Calculated properties

ωB97M-V//r²SCAN+rVV10 predicts that the reaction Hf(NMe2)4 → Hf(NMe2)3* + NMe2* (Hf(NMe2)4 = tetrakis(dimethylamido)hafnium) on amorphous HfO2 with 6.7 F per nm² (1.19 nm² cell) (remark: not checked against measurements; one patch of a glass that a learned potential made; the slab has a lower form) has a reaction energy (from the separated reactants to the adsorbed products) of -3.11 eV. r²SCAN+rVV10 gives the reaction [C6H5S]* + MoCl5 → Cl* + [C6H5S]MoCl4* at a full inhibitor layer of benzenethiol (bound by PhSH → C6H5S* + ½ H2; 2.8 per nm²) on bare TiN(100) (1.78 nm² cell) (remark: not checked against measurements; in the adsorbed product the ligand only bridges to the surface) a reaction energy (from the separated reactants to the adsorbed products) of -3.01 eV. optB88-vdW//r²SCAN+rVV10 predicts that the reaction N-H* + HfCp(NMe2)3 → N-Hf(NMe2)3* + CpH (HfCp(NMe2)3 = (cyclopentadienyl)tris(dimethylamido)hafnium) on amorphous Si3N4 surface with 4.3 NH2 nm⁻² and 4.3 NH nm⁻² (supercell area of 1.16 nm²) (remark: not checked against measurements; its edge-sharing tetrahedra may be unusually reactive; one patch of a glass that a learned potential made; the slab has a lower form) has a reaction energy (from the separated reactants to the adsorbed products) of -0.89 eV, a reaction energy (from the separated reactants to the separated products) of -0.34 eV and a desorption energy of the gaseous product of 0.55 eV. HSE06-D3(BJ)//r²SCAN+rVV10 predicts that the reaction Ru(dmpd)* + H2 → RuH* + Hdmpd on methylated amorphous SiO2 (a model of SiOCH), with 2.8 Si-CH3 and 1.4 OH per nm², carrying the product of O-H* + Ru(dmpd)2 → O-Ru(dmpd)* + Hdmpd (1.45 nm² cell) (remark: not checked against measurements; one patch of a glass that a learned potential made; the precursor's own reaction is doubtful; the slab may have a lower form) has a reaction energy (from the separated reactants to the adsorbed products) of -0.40 eV, a reaction energy (from the separated reactants to the separated products) of 2.78 eV, a reaction energy (from the separated reactants to the separated products, with the surface annealed) of 2.42 eV and a desorption energy of the gaseous product of 3.19 eV. HSE06-D3(BJ)//r²SCAN+rVV10 gives the reaction O-H* + GaCl3 → O-GaCl2* + HCl at a full inhibitor layer of aniline (bound by aniline + OH* → C6H6N* + H2O; 4.5 per nm²) on amorphous Al2O3 with 7.2 OH per nm² (1.11 nm² cell) (remark: not checked against measurements; one patch of a glass that a learned potential made; the slab has a lower form) a reaction energy (from the separated reactants to the adsorbed products) of -0.09 eV and a reaction energy (from the separated reactants to the separated products) of -0.52 eV. rev-vdW-DF2//r²SCAN+rVV10 predicts that the reaction Ru(EtCp)2 → C14H17Ru* + H* (by C-H scission, on the surface's metal atoms; Ru(EtCp)2 = bis(ethylcyclopentadienyl)ruthenium) at a full inhibitor layer of (dimethylamino)trimethylsilane (bound by SiMe3(NMe2) → SiC5H14N* + ½ H2; 2.0 per nm²), less one molecule per cell, on bare tetragonal W2N(001), β-Mo2N-type (supercell area of 1.46 nm²) (remark: not checked against measurements; its electronic state is in doubt; the slab has a lower form) has a reaction energy (from the separated reactants to the adsorbed products) of -1.44 eV. HSE06-D3(BJ)//r²SCAN+rVV10 predicts that the reaction MoO2Cl2 → MoO2Cl* + Cl* at a full inhibitor layer of aniline (bound by aniline + OH* → C6H6N* + H2O; 3.6 per nm²) on wurtzite-type CoO(0001) surface with a bridging OH coverage of 5.7 nm⁻² (model of the native oxide of Co) (supercell area of 1.40 nm²) (remark: not checked against measurements) has a reaction energy (from the separated reactants to the adsorbed products) of -2.08 eV. r²SCAN+rVV10 predicts that the reaction O-H* + HfCp(OMe)3 → O-Hf(OMe)3* + CpH (HfCp(OMe)3 = (cyclopentadienyl)trimethoxohafnium) on disordered RuO2 layer on Ru(0001), with 3.8 OH per nm² (a model of ruthenium's native oxide) (1.57 nm² cell) (remark: not checked against measurements; one patch of a glass that a learned potential made) has a reaction energy (from the separated reactants to the adsorbed products) of -1.18 eV and a reaction energy (from the separated reactants to the separated products, with the surface annealed) of -0.51 eV. optB88-vdW//r²SCAN+rVV10 gives the reaction O-H* + Ru(acac)3 → O-Ru(acac)2* + Hacac (Ru(acac)3 = tris(acetylacetonato)ruthenium) on hydroxylated (-111) surface of monoclinic ZrO2, with 4.5 bridging OH groups per nm² (supercell area of 1.33 nm²) (remark: not checked against measurements) a reaction energy (from the separated reactants to the adsorbed products) of -1.59 eV, a reaction energy (from the separated reactants to the separated products) of 0.24 eV, a reaction energy (from the separated reactants to the separated products, with the surface annealed) of -0.95 eV and a desorption energy of the gaseous product of 1.83 eV. r²SCAN+rVV10 predicts that the reaction [C2H3O2]* + WF6 → F* + [C2H3O2]WF5* at a full inhibitor layer of acetic acid (bound by AcOH → C2H3O2* + ½ H2; 7.4 per nm²) on W (110), bare (supercell area of 1.48 nm²) (remark: not checked against measurements) has a reaction energy (from the separated reactants to the adsorbed products) of 0.16 eV. r²SCAN+rVV10 gives the reaction MoCl5 → MoCl4* + Cl* at a full inhibitor layer of 3-hexyne (bound by hexyne + H* → C6H11*; 2.7 per nm²) on native oxide of tungsten, modeled as amorphous WO3 with 4.1 OH per nm² (supercell area of 1.46 nm²) (remark: not checked against measurements; one patch of a glass that a learned potential made) a reaction energy (from the separated reactants to the adsorbed products) of -0.92 eV. optB88-vdW//r²SCAN+rVV10 predicts that the reaction Ru(dmbd)(CO)2* + H2 → RuH(CO)2(dmbd·H)* on amorphous MoO3 with 4.1 OH per nm² (a model of molybdenum's native oxide), carrying the product of Ru(dmbd)(CO)3 → Ru(dmbd)(CO)2* + CO (supercell area of 1.46 nm²) (remark: not checked against measurements; one patch of a glass that a learned potential made; the precursor's own reaction is doubtful) has a reaction energy (from the separated reactants to the adsorbed products) of -0.35 eV.